Calculated properties

- RbScTe2 (R-3m), Sb_Te, 1 in 14: r2SCAN meta-GGA (remark: doubtful: the k-mesh, or the interpolation on it, may be too coarse) substitution energy 2.12 eV
- 4H-Ag (P63/mmc), Mg substituting for Ag (site 1 of 2), 1 in 48: r2SCAN meta-GGA substitution energy -0.44 eV
- CsCl-type IrAl, Co_Al, 1 in 16: HSE06 hybrid DFT (remark: doubtful: it includes the strain energy of another functional's geometry) substitution energy 0.91 eV
- In4Ga2P5As (Cm), Ge substituting for P (site 2 of 5), 1 in 15: GAM substitution energy 1.63 eV
- Hf4S4SeTe3 (P3m1), Y_Hf (next to 3 S and 3 Se), 1 in 12: MS1 (remark: doubtful: it includes the strain energy of another functional's geometry) substitution energy -0.54 eV
- ZrTiTe3 (P-1), Se_Te (4-fold site), 1 in 18: PET-OMat-S (machine-learned potential) substitution energy -0.66 eV
- V2GaC MAX phase, Pb_Ga, 1 in 8: DFT-LDA (remark: doubtful: it includes the strain energy of another functional's geometry) substitution energy 1.64 eV
- AgGa3As2Se2 (P-4m2), In_Ga (next to 2 As and 2 Se), 1 in 12: SCAN+rVV10 (remark: doubtful: it includes the strain energy of another functional's geometry) substitution energy 0.14 eV